We ran BEEF-vdW + harmonic transition-state theory on rescaled rev-vdW-DF2 geometries and vibrations on diffusion of subsurface H toward the Si-terminated tetragonal MoSi2(112) surface (the most weakly bound atom of an adsorbed layer of 9.7 H atoms/nm² (8 per cell), with the others left on the surface, from its most stable site 2.15 to 4.3 Å deep to that up to 2.15 Å deep, no tunneling) (remark: not checked against measurements; a lower minimum on the inner side makes the barrier from there higher) and found that its log10 of the rate coefficient in 1/s at 200 °C is 11.6, its log10 of the rate coefficient in 1/s at 300 °C is 11.9 and its log10 of the rate coefficient in 1/s at 400 °C is 12.1.
When inward diffusion of C at the Si-terminated tetragonal WSi2(112) surface (1.2 C atoms/nm², from its most stable site up to 2.15 Å deep to that 2.15 to 4.3 Å deep) is calculated with RPBE + harmonic transition-state theory on rescaled rev-vdW-DF2 geometries and vibrations (remark: not checked against measurements; the saddle leads to a state with a displaced host atom), the log10 of the rate coefficient in 1/s at 200 °C is -3.9, the log10 of the rate coefficient in 1/s at 300 °C is -0.9 and the log10 of the rate coefficient in 1/s at 400 °C is 1.2.
When migration of the H atom deeper into Rh at its (111) surface (the most weakly bound atom of an adsorbed layer of 14.2 H atoms/nm² (8 per cell), with the others left on the surface, from its most stable site up to 2.15 Å deep to that 2.15 to 4.3 Å deep, no tunneling) is calculated with BEEF-vdW + harmonic transition-state theory on rescaled rev-vdW-DF2 geometries and vibrations (remark: not checked against measurements), the log10 of the rate coefficient in 1/s at 200 °C is 7.2, the log10 of the rate coefficient in 1/s at 300 °C is 8.2 and the log10 of the rate coefficient in 1/s at 400 °C is 8.9.
We ran BEEF-vdW + harmonic transition-state theory on rescaled rev-vdW-DF2 geometries and vibrations on F ingress at the Si-terminated (111) face of TiSi2 (C54) (axes a < b < c, the most weakly bound atom of an adsorbed layer of 10.3 F atoms/nm² (7 per cell), with the others left on the surface, from its most stable site up to 2.15 Å deep to that 2.15 to 4.3 Å deep) (remark: not checked against measurements; the clean surface is partly reconstructed; the layer reconstructs the surface, and other reconstructions may be lower; the saddle leads to a state with a displaced host atom) and found that its log10 of the rate coefficient in 1/s at 200 °C is 9.2, its log10 of the rate coefficient in 1/s at 300 °C is 9.8 and its log10 of the rate coefficient in 1/s at 400 °C is 10.3.